Computed values

When Co4Sb4TeS3 (space group #1) is calculated with MACE-MPA-0 (machine-learned potential), the mean atomic volume is 17.9 Å3/atom. When an In-on-Ge substitution (In_Ge) in Cr3GeC (space group #63) (on 1 of 6 sublattice sites) is calculated with r2SCAN (remark: doubtful), the D(E) averaged from about 0.4 eV below to about 0.4 eV above EF is 0.613 states/eV per atom, the spin polarization near EF is 19.12 %, the net μ_spin per cell is 21.09 μB and the maximum atom-resolved spin moment is 2.552 μB. We ran r2SCAN on ZnGa6SnN8 (space group #6) and found that its cell length a is 5.580 angstrom, its b is 3.232 angstrom and its lattice constant c is 10.54 angstrom. When PdPt5Ge3 (space group #38) is calculated with PET-OMat-S (machine-learned potential), the modulus of rigidity (Hill average) is 25.42 GPa, the E_Hill is 72.67 GPa, the highest Γ-point phonon frequency of the simulation cell is 239.8 cm-1, the isotropic Poisson ratio (VRH) is 0.429, the longitudinal acoustic velocity (polycrystalline average) is 3.684 km s⁻¹ and the polycrystalline transverse sound velocity is 1.297 km s⁻¹. When neutral antisite Se on the S sublattice (Se_S) (site 1 of 4) in Cd3Zn5S4Se4 (space group #156) (48-atom supercell, referenced to the pure elements) is calculated with N12 (remark: doubtful: it includes the strain energy of another functional's geometry), the defect formation enthalpy ΔHf is 0.00 eV. When W substituting for Pt in PtCoO2 (space group R-3m) (1 in 7) is calculated with r2SCAN, the D(E) averaged from about 0.4 eV below to about 0.4 eV above EF is 0.257 states/eV per atom, the spin polarization near EF is 39.55 % and the net μ_spin per cell is 2.291 μB. When AsS2 (space group #4) is calculated with DD-PBE0, the computed maximum bandgap in the neighbourhood of the Fermi energy is 2.067 eV and the computed ε(lowest unoccupied) − ε(highest occupied) is 2.067 eV. We ran LDA on a (110) slab of CdCN2 (space group #122) (6.9 Å thin film) and found that its EA is 3.85 eV.